{"compound": "Si0.5Ge0.5(100)(2×1) with one H per dimer atom", "system": "etch step (*Ge)2(*SiH)GeH + HF(g) → (*Ge)(*SiH)GeHF + *GeH (HF breaking the Ge-Ge back bond), A = 1.22 nm² per surface cell", "method": "transition-state theory on HSE06-D3(BJ)//r2SCAN+rVV10", "remark": "r2SCAN+rVV10 missed its lab check on barriers; one random arrangement of the alloy", "base-10 logarithm of the forward rate per unoccupied site in s⁻¹, from the gas at 1 Torr, 25 °C": -23.9, "base-10 logarithm of the forward rate per unoccupied site in s⁻¹, from the gas at 1 Torr, 250 °C": -12.3, "base-10 logarithm of the forward rate per unoccupied site in s⁻¹, from the gas at 1 Torr, 600 °C": -6.0, "common logarithm of the elementary-step rate constant in s⁻¹ at 25 °C, referenced to the adsorbed state": -17.6, "common logarithm of the elementary-step rate constant in s⁻¹ at 250 °C, referenced to the adsorbed state": -5.0}
{"compound": "the sublimation 2 NbOCl3(s) → Nb2Cl6O2(g)", "system": "chain structure, space group P-421m, 4 formula units per primitive cell", "method": "r2SCAN+rVV10//rev-vdW-DF2", "remark": "the same calculation in rev-vdW-DF2 missed its lab check on differences between like compounds", "electronic energy change on sublimation (no vibrational terms) [kJ mol⁻¹]": 198.1, "latent heat of sublimation at 298 K [kJ mol⁻¹]": 194.3}
{"compound": "gas-phase electron–SbS2 collision process yielding the SbS⁺ fragment ion, a neutral S atom and 2 free electrons", "method": "r2SCAN-D4//ωB97X-D3(BJ)", "remark": "not checked against measurements", "thermochemical threshold Eth(0 K) [eV]": 10.53}
{"compound": "aqueous cleavage of the Si-H bond of SiH-H on an edge of a ten-atom cage cut from silicon and capped with H, as on a (100) face (a cluster model of silicon) by OH⁻", "system": "associative attack at 1 molar etchant, with 3 more water molecules included explicitly", "method": "ωB97M-V/SMD//B3LYP-D4", "remark": "this method missed its lab check", "complexation free energy at 25 °C (reactant complex minus separated reactants) [kJ mol⁻¹]": 28.6, "Gibbs free energy of the first transition state (Si-O bond formation) relative to the separated reactants at 25 °C [kJ mol⁻¹]": 51.4, "free energy of intermediate 1 (adduct) at 25 °C with respect to the separated reactants [kJ mol⁻¹]": 19.4, "Gibbs energy of the Si–H cleavage transition state (TS2) at 25 °C measured from the reactants at infinite separation [kJ mol⁻¹]": 64.7, "second-intermediate free energy referenced to the free reactants (bond broken, entering group bonded to the centre, 25 °C) [kJ mol⁻¹]": 49.3, "G(product complex) − G(separated reactants) at 25 °C [kJ mol⁻¹]": -62.5}
{"compound": "C15 HfZn2", "space_group": "Fd-3m, no. 227", "method": "rev-vdW-DF2", "remark": "only collinear orders in a small cell were searched", "total magnetization per formula unit [μ_B]": 0.62, "maximum atomic magnetic moment μ_max [μ_B]": 0.50}
{"compound": "monoclinic ZrO2", "space_group": "P21/c, no. 14", "system": "As at the Zr position, charge 0, spin 1/2, about C1 symmetry, nucleus: O with 3 Zr at 2.10 to 2.18 Å, 2.62 Å from the atom with the most spin", "method": "r2SCAN on HSE06 geometries", "remark": "this charge is never the stable one", "¹⁷O NQCC [MHz]": -0.84, "integrated spin magnetization in the atom's Voronoi volume [electrons]": 0.089}
{"compound": "neutral K atom interacting with a neutral Ga atom in vacuum", "system": "b = 0 trajectory on the lowest electronic state found, as a function of relative translational energy", "method": "scalar-relativistic ωB97M-V", "remark": "not checked against measurements", "apsis of the collision at 1000 eV [angstrom]": 0.518, "apsis of the collision at 3000 eV [angstrom]": 0.3469}
{"compound": "gaseous BiF2", "method": "PBE0-D3(BJ)", "permanent dipole moment [D]": 4.22, "energy of the highest occupied molecular orbital [eV]": -6.22, "calculated HOMO-LUMO separation [eV]": 3.12, "zero-point vibrational energy [kJ mol⁻¹]": 7.9, "S°(298 K) [J/(mol K)]": 296, "harmonic IR peak position of the most intense band [cm^-1]": 562}
{"compound": "β-Si3N4(0001) slab terminated by 6.0 NH2 and 6.0 NH per square nanometer of surface", "system": "C atom (in C7H13HfN2; bonded to 3 H and N; one of 2 alike) of the adsorbed product of the step N-Hf(C5H5)(NMe2)2* + NH3 → N-Hf(C5H5)(NH2)(NMe2)* + HNMe2 (earlier: HfCp(NMe2)3 binds at N-H and loses NMe2 as HNMe2), θ = 0.67 nm⁻²", "method": "r2SCAN ΔSCF on r2SCAN+rVV10 geometries", "remark": "not checked against measurements; the product may have lower forms", "shift in C 1s core-electron binding energy (CEBE) from C coordinated to 3 H and one N in an isolated HfCp(NMe2)3 molecule [eV]": -1.04, "C 1s XPS binding energy shift due to initial-state effects, relative to C attached to 3 H and N in HfCp(NMe2)3 precursor vapor [eV]": -0.35, "ΔBE_final(C 1s) (screening term, vs C bonded to 3 H and N in gas-phase HfCp(NMe2)3) [eV]": -0.69}
{"compound": "amorphous Ga2O3", "system": "Ga atom (bonded to 6 O; to 5 O without the defect; 3.41 Å from the defect) at an O vacancy holding one H (charge +1; as H on metal; the missing O was bonded to 3 Ga; nearest metals Ga at 1.7 Å, Ga at 1.8 Å, Ga at 2.4 Å, Ga at 3.0 Å and Ga at 3.1 Å)", "method": "r²SCAN", "remark": "not checked against measurements; a learned potential made the glass; includes a lasting rearrangement of the glass; without the cell's charged background, about 0.2 eV higher per unit of positive charge; with the core hole its sign may differ", "Ga 1s BE shift (initial state only) vs. mean Ga BE of the defect-free film [eV]": -0.22, "Ga 1s binding energy shift in the initial-state approximation, relative to the same atom without the defect [eV]": -0.03}
{"compound": "MeNH2 adsorbed on bare Cu(111)", "system": "coverage 1.14 × 10¹⁴ cm⁻², molecular state", "method": "r2SCAN+rVV10", "net Bader charge of the adsorbate [e]": 0.09, "ΔΦ_ads [eV]": -1.10}
{"compound": "SiO2/Si(110) interface", "system": "Si atom (bonded to 3 Si at 2.31 to 2.33 Å; 0.0 Å from the defect's centre; 1.0 Å into the Si from the interface) at a Si dangling bond (backed by three Si, a centre of the Pb family) (charge +1; 1.0 Å into the Si from the interface) in a stack", "method": "HSE06", "remark": "one small model of the interface", "ground-state IAO charge of Si [e]": 0.15}